First-principles data

Compound  System  Functional  Remark  Result
gas-phase ligand-exchange reaction ScCl3 + SiH2I2 → ScCl2I + SiH2ClI  -  transition-state theory with Eckart tunneling on ωB97M-V//ωB97X-D3(BJ)  not checked against measurements  log10 of the reaction efficiency k/k_coll at 100 °C in the high-pressure limit -7.7; log10 of the reaction efficiency k/k_coll at 200 °C in the high-pressure limit -7.2; log10 of the reaction efficiency k/k_coll at 300 °C in the high-pressure limit -6.9; log10 of the reaction efficiency k/k_coll at 400 °C in the high-pressure limit -6.7
gas-phase reaction HfCpCl3 + C6H5OH → Hf(OC6H5)CpCl2 + HCl  second reactant: a molecular model of a phenolic hydroxyl; surface modeled: an oxidised carbon mask, or a resist  transition-state theory with Eckart tunneling on ωB97M-V//ωB97X-D3(BJ)  not checked against measurements  log10 of the reaction efficiency k/k_coll at 100 °C in the high-pressure limit -9.8; log10 of the reaction efficiency k/k_coll at 200 °C in the high-pressure limit -9.2; log10 of the reaction efficiency k/k_coll at 300 °C in the high-pressure limit -8.9; log10 of the reaction efficiency k/k_coll at 400 °C in the high-pressure limit -8.6
clean (110) surface of molybdenum  reaction MoO2Cl2 → MoO2Cl* + Cl* at a full inhibitor layer of bis(dimethylamino)dimethylsilane (bound by SiMe2(NMe2)2 → SiC6H17N2* + ½ H2; 2.0 per nm²), less one molecule per cell,, 1.54 nm² periodic slab, gas held at 10 Pa  transition-state theory on r²SCAN+rVV10  not checked against measurements; an upper limit; with estimated vibrations  log10 of the reaction probability per impingement at T = 400 °C 0.0
hydroxylated monoclinic ZrO2(-111), with 4.5 bridging OH per nm²  reaction O-H* + Zr(NMe2)4 → O-Zr(NMe2)3* + HNMe2 (Zr(NMe2)4 = tetrakis(dimethylamido)zirconium) at a full inhibitor layer of (dimethylamino)trimethylsilane (bound by SiMe3(NMe2) + H* → SiC3H9* + C2H7N; 3.0 per nm²), 1.33 nm² cell, gas at 10 Pa  transition-state theory on r²SCAN+rVV10  not checked against measurements; a higher saddle may lie on the way; no saddle was found; the products lie above the transition state; with estimated vibrations  log10 of the reaction probability per impingement at T = 250 °C -39.1
gas-phase ligand-exchange reaction SiH3N(CH3)2 + AlCl3 → SiH2ClN(CH3)2 + AlHCl2  -  transition-state theory with Eckart tunneling on ωB97M-V//ωB97X-D3(BJ)  not checked against measurements; the pair may be trapped as a complex  log10 of the reaction efficiency k/k_coll at 100 °C in the high-pressure limit -9.1; log10 of the reaction efficiency k/k_coll at 200 °C in the high-pressure limit -8.5; log10 of the reaction efficiency k/k_coll at 300 °C in the high-pressure limit -8.0; log10 of the reaction efficiency k/k_coll at 400 °C in the high-pressure limit -7.7
gas-phase reaction MoCp2 + SiH3OH → MoH(OSiH3)Cp2  second reactant: a molecular model of a lone silanol, in its smallest model; surface modeled: silica  transition-state theory with Eckart tunneling on ωB97M-V//ωB97X-D3(BJ)  not checked against measurements; needs a change of spin, so may be far slower  log10 of the ratio of the singlet-path reaction rate to the collision rate at 100 °C in the high-pressure limit -11.9; log10 of the ratio of the singlet-path reaction rate to the collision rate at 200 °C in the high-pressure limit -10.8; log10 of the ratio of the singlet-path reaction rate to the collision rate at 300 °C in the high-pressure limit -10.0; log10 of the ratio of the singlet-path reaction rate to the collision rate at 400 °C in the high-pressure limit -9.4
methylated a-SiO2 (SiOCH model) with 2.8 Si-CH3 and 1.4 OH per nm²  reaction [C4H9O3P]H* + HfCl4 → [C4H9O3P]HfCl3* + HCl at a full inhibitor layer of butylphosphonic acid (bound by BuPO3H2 + OH* → PC4H10O3* + H2O; 0.7 per nm²), 1.45 nm² periodic slab, gas held at 10 Pa  transition-state theory on optB88-vdW//r²SCAN+rVV10  not checked against measurements; no saddle was found; one patch of a glass that a learned potential made; the products lie above the transition state; the slab may have a lower form; with estimated vibrations  log10 of the reaction probability per impingement at T = 250 °C 0.0
the gas-phase silylation GeCl4 + SiHCl3 → GeCl3SiCl3 + HCl  -  transition-state theory with Eckart tunneling on ωB97M-V//ωB97X-D3(BJ)  not checked against measurements  log10 of the reaction efficiency k/k_coll at 100 °C in the high-pressure limit -42.4; log10 of the reaction efficiency k/k_coll at 200 °C in the high-pressure limit -34.6; log10 of the reaction efficiency k/k_coll at 300 °C in the high-pressure limit -29.4; log10 of the reaction efficiency k/k_coll at 400 °C in the high-pressure limit -25.7
reaction of In(CH3)3 with HI to form In(CH3)2I and CH4 in the gas phase  -  transition-state theory with Eckart tunneling on ωB97M-V//ωB97X-D3(BJ)  this method missed its lab check on rates  log10 of the reaction efficiency k/k_coll at 100 °C in the high-pressure limit -6.5; log10 of the reaction efficiency k/k_coll at 200 °C in the high-pressure limit -6.0; log10 of the reaction efficiency k/k_coll at 300 °C in the high-pressure limit -5.7; log10 of the reaction efficiency k/k_coll at 400 °C in the high-pressure limit -5.4
bare Si(100) in the p(2×2) buckled-dimer reconstruction  reaction PCl3 → PCl2* + Cl*, 1.18 nm² periodic slab, gas held at 10 Pa  transition-state theory on r²SCAN+rVV10  this method missed its lab check on sticking probabilities; an upper limit; no saddle was found  log10 of the reaction probability per impingement at T = 250 °C 0.0
gas-phase ligand-exchange reaction TiBr4 + Si2H6 → TiHBr3 + SiH3SiH2Br  -  transition-state theory with Eckart tunneling on ωB97M-V//ωB97X-D3(BJ)  not checked against measurements  log10 of the reaction efficiency k/k_coll at 100 °C in the high-pressure limit -20.6; log10 of the reaction efficiency k/k_coll at 200 °C in the high-pressure limit -17.1; log10 of the reaction efficiency k/k_coll at 300 °C in the high-pressure limit -14.9; log10 of the reaction efficiency k/k_coll at 400 °C in the high-pressure limit -13.3
the gas-phase ligand exchange Rh(C2H4)2(acac) + Al(CH3)3 → Rh(C2H4)2(CH3) + Al(acac)(CH3)2  acac: acetylacetonate  transition-state theory with Eckart tunneling on ωB97M-V//ωB97X-D3(BJ)  not checked against measurements; one step's saddle wasn't found in DFT; a far lower saddle may exist; overstated, as the saddle lies below the reactants  log10 of the reaction efficiency k/k_coll at 100 °C in the high-pressure limit 0.0; log10 of the reaction efficiency k/k_coll at 200 °C in the high-pressure limit -0.1; log10 of the reaction efficiency k/k_coll at 300 °C in the high-pressure limit -0.5; log10 of the reaction efficiency k/k_coll at 400 °C in the high-pressure limit -1.2
a-Si3N4 slab terminated by NH2 (4.3 nm⁻²) and NH (4.3 nm⁻²)  reaction Mo(C6H6)2 → Mo(C6H6)* + C6H6 at a full inhibitor layer of acetic acid (bound by AcOH + NH2* → C2H3O2* + NH3; 4.3 per nm²), 1.16 nm² periodic slab, gas held at 10 Pa  transition-state theory on r²SCAN+rVV10  not checked against measurements; a structure isn't fully relaxed; from a constrained structure, not a true saddle; its edge-sharing tetrahedra may be unusually reactive; one patch of a glass that a learned potential made; the slab has a lower form; the true top may be higher; with estimated vibrations  log10 of the reaction probability per impingement at T = 250 °C -13.1
amorphous WO3 with 4.1 × 10¹⁴ OH/cm² (model of W native oxide)  reaction C2H3O2* + H2O → AcOH + OH* at a full inhibitor layer of acetic acid (bound by AcOH + OH* → C2H3O2* + H2O; 3.4 per nm²), 1.46 nm² periodic slab, gas held at 10 Pa  transition-state theory on r²SCAN+rVV10  this method missed its lab check on layers' densities and losses; a higher saddle may lie on the way; one patch of a glass that a learned potential made  log10 of the reaction probability per impingement at T = 250 °C -13.0
gas-phase oxidative addition Rh(hfac)(CO) + NH3 → RhH(hfac)(NH2)(CO)  hfac: hexafluoroacetylacetonate  transition-state theory with Eckart tunneling on ωB97M-V//ωB97X-D3(BJ)  this method missed its lab check on rates; may be far slower at low pressure; the pair may be trapped as a complex  log10 of the reaction efficiency k/k_coll at 100 °C in the high-pressure limit -5.3; log10 of the reaction efficiency k/k_coll at 200 °C in the high-pressure limit -5.3; log10 of the reaction efficiency k/k_coll at 300 °C in the high-pressure limit -5.2; log10 of the reaction efficiency k/k_coll at 400 °C in the high-pressure limit -5.2
clean (110) surface of tungsten  reaction Hf(NO3)4 → HfN4O12* (with its ring open) at a full inhibitor layer of aniline (bound by aniline → C6H6N* + ½ H2; 2.0 per nm²), less one molecule per cell,, 1.48 nm² periodic slab, gas held at 10 Pa  transition-state theory on optB88-vdW//r²SCAN+rVV10  not checked against measurements; an upper limit; with estimated vibrations  log10 of the reaction probability per impingement at T = 250 °C 0.0